| compound | symmetry | system | functional | remark | highest zone-center phonon frequency [cm⁻¹] |
|---|---|---|---|---|---|
| BaSrCdAs2 | Cmc2_1, No. 36 | (001) in-plane biaxial strain of -2% | PET-OMat-S (machine-learned potential) | without LO-TO splitting | 173 |